Calculated properties

## a 5-layer stack of BN in Ab Bc Ab Ba Ac stacking, sites lettered from the bottom, anions in capitals
optB86b-vdW results
remark: not checked against measurements
distance between neighboring atomic planes at the interface of layers 1 and 2 from the bottom: 3.258 Å
distance between neighboring atomic planes at the interface of layers 2 and 3 from the bottom: 3.247 Å
distance between neighboring atomic planes at the interface of layers 3 and 4 from the bottom: 3.259 Å
distance between neighboring atomic planes at the interface of layers 4 and 5 from the bottom: 3.255 Å

## a 5-layer stack of MoS2 in AbA BaB AbA BaB AbA stacking, sites lettered from the bottom, anions in capitals
rev-vdW-DF2 results
remark: not checked against measurements
distance between neighboring atomic planes at the interface of layers 1 and 2 from the bottom: 3.043 Å
distance between neighboring atomic planes at the interface of layers 2 and 3 from the bottom: 3.042 Å
distance between neighboring atomic planes at the interface of layers 3 and 4 from the bottom: 3.042 Å
distance between neighboring atomic planes at the interface of layers 4 and 5 from the bottom: 3.043 Å